Calculated properties

crystal & space group & system & method & volume [A^3/atom] \\
\hline
Ba2FeNbO6 & P4/mmm & - & CHGNet 0.3.0 (machine-learned potential) & 14.0 \\
BaSrTiSnO6 & Pmmm, No. 47 & under 2.5 GPa & rigid-ion Morse (force field) & 12.9 \\
KNaH2O2 & Pm & - & DFT (PBEsol) & 13.2 \\
ordered Sn0.5Si0.5O2 & Pc, No. 7 & - & DFT (PBEsol) & 17.3 \\